{"compound": "clean NiAl(110)", "system": "surface Ni atom (bonded to 6 Al and 4 Ni, and to Cl of the adsorbate; 0.2 Å below the adsorbate-free surface's top heavy atom; one of 2 alike) beside reacted SnCl4 (split into Cl3Sn (on Al and Ni) and Cl (on Al and Ni)), adsorbed at an areal density of 1.08/nm²", "method": "r²SCAN on r²SCAN+rVV10 geometries", "remark": "other products may be lower", "net Bader charge of the nickel atom in the ground state [e]": -1.34, "q_Bader(Ni) with the core hole (hole charge included) [e]": -0.59, "spread of the Ni 2p3/2 initial-state shifts across like atoms (highest minus lowest) [eV]": 0.06}
{"compound": "bare NiSi(010), in the setting Pnma, whose b is the shortest axis", "system": "surface Ni atom (bonded to 4 Si, and to Cl of the adsorbate; 0.1 Å above the adsorbate-free surface's top heavy atom) beside intact adsorbed Si2Cl6, coverage 0.89 per nm²", "method": "r²SCAN on r²SCAN+rVV10 geometries", "remark": "the thin slab distorts; the surface is metastable, as it has a lower form; at best metastable, as a reacted form is lower", "net Bader charge of the nickel atom in the ground state [e]": -0.41, "q_Bader(Ni) with the core hole (hole charge included) [e]": -0.02}